cubic inverse perovskite Ba3SnN by r²SCAN+rVV10 => Fermi-level DOS projected onto Ba 5d orbitals (per eV per Ba atom) 0.52, Fermi-level DOS projected onto Sn 5s orbitals (per eV per Sn atom) 0.011, Fermi-level DOS projected onto Sn 5p orbitals (per eV per Sn atom) 2.41, Fermi-level DOS projected onto N 2p orbitals (per eV per N atom) 1.35
MgMnTeO6 (P-31c) by r²SCAN+U shifted to the HSE06 gap => n⊥c (λ = 589 nm) 2.20, RI at 589 nm (along c) 2.00